Computed values

Li2TlAg3Br6 (C2/m) | r2SCAN+rVV10 | Li–Br nearest-neighbor distance 2.58 angstrom | Ag–Br nearest-neighbor distance 2.65 angstrom | Tl–Br nearest-neighbor distance 3.16 angstrom
Ta4NbW5 (P4/mmm) | r2SCAN | Nb–W nearest-neighbor distance 2.79 angstrom | Ta–W nearest-neighbor distance 2.79 angstrom
NbFe4Al (#216) | r2SCAN | shortest Fe–Fe distance 2.39 angstrom | Fe–Al nearest-neighbor distance 2.81 angstrom | Nb–Fe nearest-neighbor distance 2.82 angstrom
ScAgInSn (#47) | r2SCAN | Ag–In nearest-neighbor distance 3.03 angstrom | Sc–Sn nearest-neighbor distance 3.03 angstrom
Nb2RuAu (#123) | r2SCAN | Nb–Ru nearest-neighbor distance 2.72 angstrom | shortest Au–Au distance 2.91 angstrom
Y3In3USe8 (#166) | r2SCAN+rVV10 | U–Se nearest-neighbor distance 2.85 angstrom | Y–Se nearest-neighbor distance 2.86 angstrom | In–Se nearest-neighbor distance 3.25 angstrom
CaPdAg4 (#216) | r2SCAN | shortest Ag–Ag distance 2.72 angstrom | Ca–Ag nearest-neighbor distance 3.20 angstrom | Pd–Ag nearest-neighbor distance 3.20 angstrom
TaGe (#198) | r2SCAN | Ta–Ge nearest-neighbor distance 2.59 angstrom
Hf4Ir2In5 (#10) | r2SCAN | Hf–Ir nearest-neighbor distance 2.68 angstrom | Ir–In nearest-neighbor distance 2.85 angstrom | shortest In–In distance 2.98 angstrom
Ca3MnFe2O8 (#4) | r2SCAN+U | Fe–O nearest-neighbor distance 1.85 angstrom | Mn–O nearest-neighbor distance 1.85 angstrom | Ca–O nearest-neighbor distance 2.29 angstrom
La5Al4 (#12) | r2SCAN | shortest Al–Al distance 2.61 angstrom | La–Al nearest-neighbor distance 3.17 angstrom | shortest La–La distance 3.24 angstrom
BeS (P42/mnm) | r2SCAN | Be–S nearest-neighbor distance 2.09 angstrom
SrYbAl3O7 (#35) | r2SCAN | Al–O nearest-neighbor distance 1.72 angstrom | Yb–O nearest-neighbor distance 2.21 angstrom | Sr–O nearest-neighbor distance 2.50 angstrom
CsLiFeS2 (#67) | r2SCAN | Fe–S nearest-neighbor distance 2.35 angstrom | Li–S nearest-neighbor distance 2.46 angstrom | Cs–S nearest-neighbor distance 3.61 angstrom
SmTmS3 (Pnma) | r2SCAN | Tm–S nearest-neighbor distance 2.70 angstrom | Sm–S nearest-neighbor distance 2.78 angstrom
HfTi2GaC (#123) | r2SCAN | Ti–C nearest-neighbor distance 2.08 angstrom | Hf–C nearest-neighbor distance 2.23 angstrom | Hf–Ga nearest-neighbor distance 2.93 angstrom